Simulation summary

We ran WC on Cs2Al2As2S (C2/m) (at 8 GPa) and found that its mean atomic volume is 24.0 A^3/atom.